Compound; System; Method; Remark; Activation energy of the forward reaction [eV]; Backward barrier [eV]; Reaction energy ΔEr (EFS − EIS) [eV]
oxygen vacancy close to the interface between SiO2 and the polar faces of 4H-SiC (model 3); 0.6 Å into the amorphous SiO2 from interface 2, the C face, (000-1), of 4H-SiC against SiO2, total charge 0, reaction: Si-C + H2 → Si-H + H-C; HISS; "one path at one site in one model; may include a change elsewhere in the stack; not checked against measurements"; 2.94; 2.61; 0.33
normal Si-Si bond near the SiO2/Si0.5Ge0.5(001) interface (relaxed Si0.5Ge0.5); 0.7 Å into the Si0.5Ge0.5 from interface 2, total charge 0, reaction: Si-Si + H2 → Si-H + H-Si; HSE; "one path at one site in one model; not checked against measurements"; 2.07; 1.14; 0.92